BeCdTe2 (I-42d, no. 122); HSE06; calculated least direct gap 2.73 eV
Nb4O19Sb4W (Cc, no. 9); r2SCAN; shear modulus 46 GPa; Young's modulus 112 GPa
Cu2MgSiTe4 (Pmn21); r²SCAN+rVV10; formation energy -0.26 eV/atom
Ca2Sc2O5 (P-3m1); r²SCAN+rVV10; shear modulus 52 GPa; Young's modulus 137 GPa
AlCU2 (P63/mmc, no. 194); r2SCAN; density 12.11 g/cm³; energy above competing phases 205 meV/atom; cohesive energy 5.60 eV/atom; states at Fermi level 0.83 per eV per atom
Cu3TiO4 (P2/m), (11-1) surface; r²SCAN+U; ionization energy 5.54 eV
O24PtSn8Sr7 (P4mm, no. 99), compare: mixture; RPBE; band gap in RPBE 0.35 eV
KPZn (P63/mmc, no. 194); r²SCAN+rVV10; net magnetic moment 0.00 μB/atom
Ac4Al3CrO12 (Im-3m); r²SCAN, at 300 K with vibrations; volume at 300 K with vibrations by r2SCAN 11.84 Å³ per atom
BaCuN (C2/c); r2SCAN; density 5.76 g/cm³; energy above competing phases -37 meV/atom; cohesive energy 4.06 eV/atom; states at Fermi level 0.02 per eV per atom
Bi2NiSr5 (Pbam, no. 55); r²SCAN+rVV10; volume 35.1 Å³/atom
(100)-oriented BaO4SiSr surface (Pnma, no. 62); r2SCAN; surface energy 0.96 J/m2